| formula | case | functional | remark | overall reaction energy per removed atom [eV] |
|---|---|---|---|---|
| fluorinated monoclinic ZrO2(-111), with 18.0 F per nm² | reaction Zr* + 4 F* + 2 PEt3(g) → Zr vacancy + ZrF4(PEt3)2(g) at a top Zr atom (originally bonded to 6 F; already out on the surface, 6.4 Å from its lattice site), in a rebuilt form of the surface, 1.33 nm² cell | HSE06-D3(BJ)//r2SCAN+rVV10 | not checked against measurements; the surface has many rebuilt forms, and lower ones may exist; the surface is metastable, as it has a lower form | 0.62 |
| β-ZrF4(-111) | reaction Zr* + 4 F* + 3 C2H6(g) → Zr vacancy + ZrF(C2H5)3(g) + 3 HF(g) at a top Zr atom (originally bonded to 6 F), 1.80 nm² cell | HSE06-D3(BJ)//r2SCAN+rVV10 | r2SCAN+rVV10 missed its lab check on which materials etch | 9.70 |